Computed values

a 6-atom gold nucleus on the clean TiN(100) surface (lowest form found, unreacted with the surface) was studied in r2SCAN+rVV10 (remark: this method missed its lab check; a larger cell may hold a lower, longer shape), where its ΔE per atom relative to bulk metal equals 0.72 eV, its E_b = (E_slab + n E_atom − E_cluster/slab)/n equals 3.10 eV, its energy required to break up into separate 4- and 2-atom clusters on the surface equals 0.54 eV and its energy required to break up into separate 3- and 3-atom clusters on the surface equals 0.87 eV. the gas-phase dissociative electron attachment e⁻ + WOCl4(OMe2) → WCl4(OMe2)⁻ + O was studied in r2SCAN-D4//ωB97X-D3(BJ) (remark: not checked against measurements), where its thermochemical threshold E_th(0 K) equals 4.54 eV. An In atom (bonded to 5 O at 2.11 to 2.26 Å) in amorphous InGaZnO4 (a-InGaZnO4) (defect-free, quenched sample 7) was studied in LAK on r2SCAN geometries (remark: such values missed their lab check, which had only other elements; a learned potential made the glass), where its ¹¹⁵In quadrupolar coupling constant C_Q equals -94 MHz. the junction formed by inserting 4 atomic layers of hexagonal close-packed titanium (0001) between two (110) faces of body-centered cubic tungsten (listed from the bottom up, matched at 15:14:15 surface cells, strained by up to 1.3%, close-packed rows parallel) was studied in RPBE (remark: the same calculation in r2SCAN missed its lab check; an idealized interface), where its adhesion energy of the Ti/upper W interface equals 4.53 J/m^2. Within harmonic transition-state theory on RPBE//rev-vdW-DF2, the reaction Mo(N(CH3)2)4* → Mo(N(CH3)2)3* + N(CH3)2* on Si-terminated tetragonal MoSi2(112) precovered with 3.6 N(CH3)2 per nm² (1.65 nm² cell) (remark: DFT didn't follow the whole path; may be too fast, as any rise to the separated fragments isn't counted; the reactant is unbound in this method, so this means little) is found to have a log10 k_f(200 °C) in s⁻¹ of -68.1, a log10 k_f(300 °C) in s⁻¹ of -55.2 and a log10 k_f(400 °C) in s⁻¹ of -46.2. w-AlN:Y with Y at 8.33% of cation sites ((0001) film at +3% biaxial strain, one quasi-random Al44Y4N48 cell) was studied in DFT-PBEsol (remark: not checked against measurements), where its longitudinal sound velocity v_33^D equals 9.24 km s⁻¹. Within transition-state theory with Eckart tunneling on ωB97M-V//ωB97X-D3(BJ), the gas-phase ligand exchange Ni(CH2CHCH2)Cp + Si2H6 → NiHCp + CH2CHCH2SiH2SiH3 (remark: not checked against measurements; part of the path wasn't followed, so the barrier may be higher; needs a change of spin, so may be far slower) is found to have a log10 of the per-collision reaction probability for the singlet pathway at 100 °C in the high-pressure limit of -17.9, a log10 of the per-collision reaction probability for the singlet pathway at 200 °C in the high-pressure limit of -15.1, a log10 of the per-collision reaction probability for the singlet pathway at 300 °C in the high-pressure limit of -13.4 and a log10 of the per-collision reaction probability for the singlet pathway at 400 °C in the high-pressure limit of -12.1. Within r2SCAN+rVV10, sphalerite-structure AlN:In (50 at.% of cations) (stress-free, one quasi-random Al24In24N48 cell) is found to have an average Bader charge per Al atom of 2.49 e, an average Bader charge per In atom of 1.52 e and an average Bader charge per N atom of -2.01 e. The reaction Zr* + 4 F* + 4 Si(CH3)3(OCH3)(g) → Zr vacancy + Zr(OCH3)4(g) + 4 SiF(CH3)3(g) at a top Zr atom (originally bonded to already come out onto the surface, 6.4 Å from its site, and has 6 F) on fluorine-terminated m-ZrO2(-111) with a F surface density of 18.0 nm⁻² (in a rebuilt form of the surface, 1.33 nm² cell) was studied in ωB97M-V//r2SCAN+rVV10 (remark: r2SCAN+rVV10 missed its lab check on which materials etch; the surface has many rebuilt forms, and lower ones may exist; the surface is metastable, as it has a lower form), where its energy of the overall reaction per atom removed equals 2.31 eV. Within r2SCAN (VASP), substitutional Pt on the Au site at the (111) intrinsic stacking fault in Au (Fm-3m, No. 225) (remark: not checked against measurements) is found to have an E_seg at the site nearest the fault plane, negative for binding of 0.059 eV and an E_seg at the most stable site near the fault, negative for binding of 0.005 eV. Arsenic replacing indium (As_In) in InP (charge +2, no free-carrier scattering, 1e20 defects/cm³) was studied in HSE06 (partly with r2SCAN force constants) + T-matrix and Boltzmann transport (remark: the same calculation in r2SCAN missed its lab check on dopants that give free carriers; the defect's scattering is probably a little low), where its mean inverse phonon lifetime at 0.5 THz from defect-induced force-constant changes alone equals 0.0077 ns⁻¹, its mean inverse phonon lifetime at 1 THz from defect-induced force-constant changes alone equals 0.17 ns⁻¹, its mean inverse phonon lifetime at 1.5 THz from defect-induced force-constant changes alone equals 3.9 ns⁻¹, its mean inverse phonon lifetime at 2 THz from defect-induced force-constant changes alone equals 46 ns⁻¹ and its mean inverse phonon lifetime at 3 THz from defect-induced force-constant changes alone equals 64 ns⁻¹. Within harmonic transition-state theory on r2SCAN+rVV10//rev-vdW-DF2, the reaction Cu(acac)2* → Cu(CH3C(O)CHC(CH2)O)(acac)* + H* on Al-terminated θ-CuAl2(001) precovered with 15.9 Al per nm² (1.83 nm² cell, acac: acetylacetonate) (remark: the same calculation in rev-vdW-DF2 missed its lab check on clean surfaces' barriers; may be too fast, as any rise to the separated fragments isn't counted) is found to have a log10 γ at 300 °C, γ = reaction probability per gas-surface collision of 0.0.